First-principles data

We ran DFT (PBEsol) on Ga₂AlIn₃P₃Sb₃ [P31m] (P31m order with 33% unlike pairs) and found that its formation energy is -0.16 eV per atom.
We ran DFT (PBEsol) on AgPd₂S₄ [P2/m] and found that its formation energy is -0.26 eV per atom.
We ran r2SCAN meta-GGA on SnIn₂GeTe₄ [P1] (remark: doubtful: it includes the strain energy of another functional's geometry) and found that its formation energy is -0.24 eV per atom.
We ran HSE06 hybrid DFT on Pb₃Ru₇ [C2/m] and found that its formation energy is 0.51 eV per atom.
We ran PET-OMat-S (machine-learned potential) on Si3Ge7 [I-4m2] and found that its formation energy is 0.01 eV per atom.
When GaAlCo₂Ir₂Ca₄ [C2] is calculated with r2SCAN meta-GGA (remark: doubtful: it includes the strain energy of another functional's geometry), the formation energy is -0.38 eV per atom.
We ran LAK on Fe2Si8As3P5 [P1] (P1 order with 42% unlike pairs) (remark: doubtful: it includes the strain energy of another functional's geometry) and found that its formation energy is -0.03 eV per atom.
We ran r2SCAN meta-GGA on Zn₂Al₂Au₂Sc₃ [Cm] and found that its formation energy is -0.65 eV per atom.
When HfSb [P4/nmm] is calculated with PET-OMat-S (machine-learned potential), the formation energy is -0.46 eV per atom.
When ZnBa₂B₂O₆ [R3̄m] is calculated with MACE-MPA-0+D3(BJ) (machine-learned potential), the formation energy is -2.68 eV per atom.
When Na₃PTe₄ [Pmn2₁] is calculated with r2SCAN meta-GGA, the formation energy is -0.58 eV per atom.
We ran PET-OMat-S (machine-learned potential) on CoFeVSi [P4₂22] and found that its formation energy is -0.36 eV per atom.
We ran DFT (PBEsol) on In6WO12 [R-3] and found that its formation energy is -1.78 eV per atom.
We ran rev-vdW-DF2 on Sc2Rh4ZnIn [R-3m] (remark: doubtful: it includes the strain energy of another functional's geometry) and found that its formation energy is -0.79 eV per atom.
When Pb₃BeS₄ [I4̄2m] is calculated with HSE06 hybrid DFT, the formation energy is -0.44 eV per atom.
When Al₃AgNiPtZr₃ [P6̄2c] is calculated with DFT-LDA (remark: doubtful: it includes the strain energy of another functional's geometry), the formation energy is -0.68 eV per atom.